Relaxed structures from a DFT study of the etch step PF3(g) → F (on 1 In) + PF2 (on 1 P) (PF3 breaking its P-F bond) on bare InP(110)

They can include metastable forms and reference structures, such as a clean host or a free molecule. Learned potentials proposed many of the starting structures, and made any amorphous part.

A slab (F3In30P31), relaxed in r2SCAN+rVV10 with the first 24 atoms held:
64
Lattice="12.4857 0 0 0 11.7716 0 0 0 25" pbc="T T F"
P 2.082 1.655 6
P 6.243 1.657 6.001
P 10.404 1.655 6
P 2.081 7.543 6.002
P 6.243 7.545 6.001
P 10.405 7.543 6.002
In 0 0.414 6.651
In 4.163 0.413 6.651
In 8.323 0.413 6.651
In 0 6.3 6.651
In 4.162 6.301 6.651
In 8.323 6.301 6.651
In 2.083 2.927 8.23
In 6.243 2.928 8.231
In 10.403 2.927 8.23
In 2.08 8.813 8.234
In 6.243 8.815 8.232
In 10.406 8.813 8.234
P 0 4.403 8.308
P 4.162 4.407 8.311
P 8.323 4.407 8.311
P 0 10.293 8.313
P 4.161 10.292 8.313
P 8.325 10.292 8.313
In 4.159 0.023 10.382
In 8.324 0.015 10.391
In 12.484 0.016 10.39
P 2.078 1.515 10.394
P 6.244 1.514 10.391
P 10.403 1.516 10.395
In 0.001 5.884 10.392
In 4.16 5.889 10.394
In 8.329 5.891 10.393
P 2.079 7.386 10.386
P 6.245 7.383 10.381
P 10.409 7.39 10.391
P 4.161 10.286 12.43
P 0.01 4.401 12.48
P 4.159 4.403 12.478
P 8.32 4.415 12.481
In 2.079 8.815 12.532
In 6.24 8.817 12.519
In 10.404 8.818 12.541
P -0.001 10.294 12.466
P 8.323 10.295 12.469
In 2.088 2.906 12.574
In 6.242 2.925 12.555
In 10.405 2.935 12.556
In 0.007 0.409 14.137
In 8.331 0.414 14.137
In 4.147 6.306 14.124
In 8.322 6.32 14.132
In 12.478 6.308 14.126
In 4.176 0.314 14.189
P 2.101 1.62 14.794
P 6.245 1.651 14.771
P 10.412 1.655 14.783
P 2.073 7.558 14.774
P 6.225 7.56 14.761
P 10.403 7.559 14.782
P 4.758 10.544 16.626
F 6.281 10.449 16.941
F 4.272 9.22 17.28
F 4.343 11.531 17.76

A slab (F3In30P31), relaxed in r2SCAN+rVV10 with the first 24 atoms held:
64
Lattice="12.4857 0 0 0 11.7716 0 0 0 25" pbc="T T F"
P 2.082 1.655 6
P 6.243 1.657 6.001
P 10.404 1.655 6
P 2.081 7.543 6.002
P 6.243 7.545 6.001
P 10.405 7.543 6.002
In 0 0.414 6.651
In 4.163 0.413 6.651
In 8.323 0.413 6.651
In 0 6.3 6.651
In 4.162 6.301 6.651
In 8.323 6.301 6.651
In 2.083 2.927 8.23
In 6.243 2.928 8.231
In 10.403 2.927 8.23
In 2.08 8.813 8.234
In 6.243 8.815 8.232
In 10.406 8.813 8.234
P 0 4.403 8.308
P 4.162 4.407 8.311
P 8.323 4.407 8.311
P 0 10.293 8.313
P 4.161 10.292 8.313
P 8.325 10.292 8.313
In 4.159 0.023 10.382
In 8.323 0.015 10.392
In 12.484 0.016 10.39
P 2.078 1.516 10.394
P 6.244 1.515 10.392
P 10.402 1.516 10.394
In 0.002 5.884 10.392
In 4.16 5.889 10.394
In 8.329 5.891 10.392
P 2.079 7.386 10.386
P 6.245 7.383 10.381
P 10.41 7.39 10.391
P 4.161 10.283 12.43
P 0.011 4.4 12.479
P 4.16 4.404 12.478
P 8.32 4.414 12.48
In 2.078 8.814 12.532
In 6.24 8.816 12.52
In 10.404 8.818 12.541
P 8.323 10.294 12.47
P 12.484 10.295 12.466
In 2.09 2.906 12.574
In 6.242 2.924 12.557
In 10.405 2.935 12.555
In 0.008 0.41 14.137
In 8.331 0.416 14.137
In 4.147 6.307 14.126
In 8.321 6.319 14.13
In 12.477 6.307 14.125
In 4.175 0.312 14.188
P 2.102 1.62 14.793
P 6.244 1.647 14.773
P 10.413 1.656 14.782
P 2.072 7.558 14.773
P 6.226 7.56 14.763
P 10.402 7.558 14.781
P 4.737 10.547 16.645
F 6.256 10.474 16.978
F 4.265 9.218 17.3
F 4.293 11.53 17.772

A slab (F3In30P31), relaxed in r2SCAN+rVV10 with the first 24 atoms held:
64
Lattice="12.4857 0 0 0 11.7716 0 0 0 25" pbc="T T F"
P 2.082 1.655 6
P 6.243 1.657 6.001
P 10.404 1.655 6
P 2.081 7.543 6.002
P 6.243 7.545 6.001
P 10.405 7.543 6.002
In 0 0.414 6.651
In 4.163 0.413 6.651
In 8.323 0.413 6.651
In 0 6.3 6.651
In 4.162 6.301 6.651
In 8.323 6.301 6.651
In 2.083 2.927 8.23
In 6.243 2.928 8.231
In 10.403 2.927 8.23
In 2.08 8.813 8.234
In 6.243 8.815 8.232
In 10.406 8.813 8.234
P 0 4.403 8.308
P 4.162 4.407 8.311
P 8.323 4.407 8.311
P 0 10.293 8.313
P 4.161 10.292 8.313
P 8.325 10.292 8.313
In 4.159 0.022 10.383
In 8.324 0.015 10.391
In 12.483 0.016 10.39
P 2.078 1.515 10.394
P 6.244 1.514 10.391
P 10.402 1.516 10.395
In 0.001 5.884 10.392
In 4.16 5.889 10.393
In 8.329 5.892 10.392
P 2.079 7.386 10.386
P 6.245 7.383 10.381
P 10.409 7.39 10.391
P 4.161 10.286 12.431
P 0.009 4.401 12.48
P 4.158 4.402 12.476
P 8.32 4.415 12.48
In 2.079 8.815 12.533
In 6.24 8.816 12.52
In 10.404 8.818 12.542
P -0.001 10.294 12.467
P 8.322 10.295 12.47
In 2.088 2.906 12.573
In 6.242 2.925 12.554
In 10.404 2.935 12.556
In 0.007 0.409 14.138
In 8.33 0.415 14.137
In 4.147 6.304 14.124
In 8.322 6.319 14.131
In 12.478 6.308 14.126
In 4.176 0.316 14.188
P 2.101 1.622 14.794
P 6.244 1.652 14.77
P 10.412 1.655 14.783
P 2.074 7.557 14.774
P 6.225 7.558 14.761
P 10.402 7.558 14.782
P 4.772 10.555 16.632
F 6.3 10.465 16.927
F 4.3 9.236 17.308
F 4.371 11.552 17.763

A slab (F3In30P31), relaxed in r2SCAN+rVV10 with the first 24 atoms held:
64
Lattice="12.4857 0 0 0 11.7716 0 0 0 25" pbc="T T F"
P 2.082 1.655 6
P 6.243 1.657 6.001
P 10.404 1.655 6
P 2.081 7.543 6.002
P 6.243 7.545 6.001
P 10.405 7.543 6.002
In 0 0.414 6.651
In 4.163 0.413 6.651
In 8.323 0.413 6.651
In 0 6.3 6.651
In 4.162 6.301 6.651
In 8.323 6.301 6.651
In 2.083 2.927 8.23
In 6.243 2.928 8.231
In 10.403 2.927 8.23
In 2.08 8.813 8.234
In 6.243 8.815 8.232
In 10.406 8.813 8.234
P 0 4.403 8.308
P 4.162 4.407 8.311
P 8.323 4.407 8.311
P 0 10.293 8.313
P 4.161 10.292 8.313
P 8.325 10.292 8.313
In 0.001 0.012 10.392
In 4.162 0.017 10.384
In 8.322 0.011 10.392
P 2.08 1.512 10.39
P 6.244 1.512 10.391
P 10.404 1.509 10.39
In 0 5.892 10.388
In 4.162 5.895 10.39
In 8.324 5.895 10.391
P 2.08 7.392 10.392
P 6.243 7.393 10.39
P 10.406 7.393 10.391
P 4.161 10.301 12.448
In 10.404 2.926 12.549
P 0.002 4.403 12.467
P 4.162 4.399 12.466
P 8.321 4.403 12.468
In 2.086 8.822 12.541
In 6.237 8.823 12.54
In 10.405 8.817 12.545
P 0 10.294 12.473
P 8.323 10.294 12.473
In 2.082 2.917 12.559
In 6.242 2.917 12.559
In 0.002 0.416 14.138
In 8.321 0.416 14.138
In 4.16 6.289 14.123
In 8.336 6.298 14.124
In 12.474 6.297 14.123
In 4.162 0.378 14.164
P 2.085 1.65 14.786
P 6.239 1.651 14.786
P 10.404 1.658 14.781
P 2.078 7.533 14.768
P 6.244 7.532 14.765
P 10.405 7.55 14.782
F 4.175 10.165 15.914
P 4.212 9.104 17.124
F 5.431 9.76 17.871
F 3.07 9.789 17.963

A slab (F3In30P31), relaxed in r2SCAN+rVV10 with the first 24 atoms held:
64
Lattice="12.4857 0 0 0 11.7716 0 0 0 25" pbc="T T F"
P 2.082 1.655 6
P 6.243 1.657 6.001
P 10.404 1.655 6
P 2.081 7.543 6.002
P 6.243 7.545 6.001
P 10.405 7.543 6.002
In 0 0.414 6.651
In 4.163 0.413 6.651
In 8.323 0.413 6.651
In 0 6.3 6.651
In 4.162 6.301 6.651
In 8.323 6.301 6.651
In 2.083 2.927 8.23
In 6.243 2.928 8.231
In 10.403 2.927 8.23
In 2.08 8.813 8.234
In 6.243 8.815 8.232
In 10.406 8.813 8.234
P 0 4.403 8.308
P 4.162 4.407 8.311
P 8.323 4.407 8.311
P 0 10.293 8.313
P 4.161 10.292 8.313
P 8.325 10.292 8.313
In 4.16 0.021 10.384
In 8.324 0.014 10.392
In 12.484 0.015 10.391
P 2.078 1.515 10.393
P 6.244 1.513 10.39
P 10.403 1.515 10.394
In 0.001 5.885 10.392
In 4.159 5.89 10.393
In 8.329 5.893 10.391
P 2.078 7.388 10.387
P 6.244 7.385 10.382
P 10.409 7.391 10.391
P 4.161 10.288 12.435
P 0.009 4.403 12.478
P 4.158 4.403 12.475
P 8.32 4.413 12.476
In 2.08 8.816 12.535
In 6.239 8.817 12.522
In 10.404 8.819 12.543
P -0.001 10.295 12.468
P 8.322 10.295 12.472
In 2.087 2.907 12.571
In 6.24 2.926 12.552
In 10.405 2.935 12.554
In 0.005 0.412 14.137
In 8.328 0.419 14.136
In 4.148 6.304 14.124
In 8.323 6.316 14.128
In 12.479 6.308 14.126
In 4.172 0.321 14.19
P 2.097 1.626 14.794
P 6.243 1.656 14.77
P 10.411 1.658 14.782
P 2.075 7.556 14.775
P 6.228 7.554 14.761
P 10.402 7.556 14.781
P 4.741 10.566 16.626
F 6.264 10.449 16.932
F 4.239 9.245 17.276
F 4.344 11.555 17.765
